Calculated properties

titanium nitride (TiN) in Fm-3m, pure shear stress on the (111) plane in the [1-10] direction; PBEsol (remark: not checked against measurements; in r2SCAN an instability sets in before the peak); engineering shear strain at the peak stress 24.5 %
Si in Fd-3m, ordered alloy with Te on 1 of 16 Si sites, neutral Si15Te cell of symmetry R3m, in shear on (111) along [11-2], other stresses relaxed; PBEsol (remark: not checked against measurements; another distortion may set in much earlier; the structure may change to another form before the highest stress; the cell distorts with no load, and only one orientation of that was followed; a metastable form, as the cell has a lower one with no load; earlier instabilities weren't tested); engineering shear strain at the peak stress 37.4 %; change in the ideal shear strength from the pure host's -26.4 %
silicon carbide (SiC) in F-43m, pure shear stress on the (001) plane in the [110] direction; PBEsol (remark: not checked against measurements); engineering shear strain at the peak stress 29.8 %
indium arsenide (InAs) in F-43m, pure shear stress on the (111) plane in the [1-10] direction; RPBE (remark: not checked against measurements); engineering shear strain at the peak stress 33.3 %
WC in P-6m2, WC-type structure, in shear on (10-11) along [-12-10], other stresses relaxed; r²SCAN (remark: not checked against measurements); engineering shear strain at the peak stress 19.7 %
equiatomic iron-cobalt (CoFe) in Pm-3m, pure shear stress on the (112) plane in the [-1-11] direction; RPBE (remark: not checked against measurements); engineering shear strain at the peak stress 18.7 %
IrAl3 in P6_3/mmc, structure type Na3As, shear plane (11-20), shear direction [1-100], other σ_ij = 0; RPBE (remark: not checked against measurements; the crystal gives way abruptly); engineering shear strain at the peak stress 17.5 %